Q: What does one-shot HSE06 on r2SCAN+rVV10 orbitals and geometries give for a Pca2_1 Hf0.5Zr0.5O2 (001) slab in vacuum (4 cation layers) (polarization along c, alternating Hf and Zr planes, 1 F⁻ adsorbed on the positive surface and as many O replaced by F on the negative surface per 26 Å² cell) (remark: this method missed its lab check; the k-mesh can miss a band edge)?
A: The bulk-referenced ionization potential of the positively polarized surface is 7.68 eV and the ionisation energy from the bulk band edge (polarisation's negative face) is 8.69 eV.

Task: estimate the one-shot HSE06 on r2SCAN+rVV10 orbitals and geometries result for an unsupported 6-cation-layer ZrO2 (110) slab cleaved from the tetragonal P42/nmc phase (hkl in the 3.6 × 3.6 × 5.2 Å cell setting, O → 2 F substitution at a coverage of 1 per 26 Å² on each surface) (remark: this method missed its lab check; it may have no barrier to the lower form; only metastable; the k-mesh can miss a band edge).
Answer: ionisation energy from the bulk band edge (face with the higher vacuum level) 9.25 eV and IE from the bulk valence band edge (lower-E_vac face) 9.20 eV

Q: What does HSE06 on r2SCAN+rVV10 geometries give for a Pca2_1 HfO2 (101) slab in vacuum (8 cation layers) (polarization along c, per 36 Å² cell: 1 H2O on each side, 1 H⁺ removed from the positive side and added to the negative side) (remark: not checked against measurements; sensitive to the arrangement of H; the k-mesh can miss a band edge)?
A: The ionization potential of the positively poled surface is 7.01 eV, the ionisation potential at the negatively polarised face is 7.24 eV, the EA (positive polar face) is 1.35 eV, the P− surface electron affinity is 1.59 eV and the calculated band-gap energy (counting any surface states) is 5.65 eV.

Q: What does one-shot HSE06 on r2SCAN+rVV10 orbitals and geometries give for a free-standing (110) film of 10 cation layers cut from zinc blende (F-43m) AlN (hkl for a 4.4 × 4.4 × 4.4 Å cell, 2×2 in-plane cell, +3 HF per face per 54 Å²) (remark: this method missed its lab check; sensitive to the arrangement of H; the k-mesh can miss a band edge)?
A: The E_vac − E_VBM(bulk) averaged over both surfaces is 8.56 eV.

Task: estimate the r2SCAN+rVV10 result for a free-standing (101) film of 4 cation layers cut from anatase (I41/amd) TiO2 (2×1 cell, with 4 H2O taken up on each face per 39 Å² cell) (remark: the same calculation in HSE06 missed its lab check; some molecules are loosely bound and turn easily; sensitive to the arrangement of H; the k-mesh can miss a band edge).
Answer: E_vac − E_VBM(bulk) averaged over both surfaces 7.61 eV

Task: estimate the one-shot HSE06 on r2SCAN+rVV10 orbitals and geometries result for c-CeO2(100) (fluorite, Fm-3m, free-standing slab, 6 cation layers) (with 2 adsorbed H2O per face in a 29 Å² surface unit cell) (remark: not checked against measurements; sensitive to the arrangement of H; the k-mesh can miss a band edge).
Answer: VBM depth below the mean vacuum level of the two faces 6.88 eV

Q: What does one-shot HSE06 on r2SCAN+rVV10 orbitals and geometries give for an unsupported w-ZnO(0001) film (P6_3mc, 6 cation layers) (2×2 cell (36 Å²), adsorbed ion pairs at 2 per cell, Cl⁻ on the positive face, H⁺ on the negative face) (remark: not checked against measurements; sensitive to the arrangement of H; the k-mesh can miss a band edge)?
A: The ionization potential of the positively poled surface is 7.93 eV, the ionisation potential at the negatively polarised face is 5.50 eV, the EA (positive polar face) is 5.54 eV, the P− surface electron affinity is 3.11 eV and the calculated band-gap energy (counting any surface states) is 2.39 eV.